PBEsol gives InGa2Al2As5 (space group I-4m2) a formation energy per atom of -0.32 eV atom⁻¹. r2SCAN predicts that tetragonal Ru2TiSb (space group #123) has a formation energy per atom of -0.42 eV atom⁻¹. HSE06 gives hexagonal Ta2SrPb3O9 (space group #176) a formation energy per atom of -2.21 eV atom⁻¹. SevenNet-0 (machine-learned potential) gives orthorhombic Zn2Pt2AgLa (space group #66) a formation energy per atom of -0.65 eV atom⁻¹.